Simulation summary

Calculations on a sheet of W2SeTe3 (+3% uniaxial strain in its plane, at right angles to a shortest lattice vector, other dimensions held) with GGA-PBEsol yield a calculated energy gap of 1.01 eV.
With GGA-PBE, we obtain for CoSnS3 in R3c (AFM stacking of FM (0001) layers) an atomic volume of 18.2 Å3/atom.
With r²SCAN+rVV10, we obtain for KLaNb2O6 in P4/mmm (remark: doubtful: it includes the strain energy of another functional's geometry) a formation energy from the elements of -3.10 eV per atom.
With r²SCAN, we obtain for SiTi in Fm-3m ((001) biaxial strain, ε = -1.5%) a wavenumber of the lowest-lying optical phonon at the Brillouin zone centre (negative if imaginary) of 389.9 cm^-1.